Formula, Space group, Case, Functional, Result
Sn3Pd, Cmce, +1% biaxial strain in the (001) plane, LDA, calculated bandgap 0.0 eV
Al5Co4Mn, P4/mmm, -, PBEsol+SOC, electronic density of states near the Fermi level (within about 0.2 eV) 0.473 states/eV per atom; maximum site-projected spin moment 1.920 μB; largest absolute orbital contribution to an atom's magnetic moment 0.018 μB
AlMo4W2Ti, R3m, R3m order with 50% unlike pairs, r²SCAN, ρ 10.97 g/cc; average nearest-neighbor distance 2.696 Å
Cu4Pd2Ti, C2/m, on the lattice of TiPd2Au4, r²SCAN, average nearest-neighbor distance 2.710 Å; mean bond length between the Cu site and its 12 nearest neighbours 2.861 Å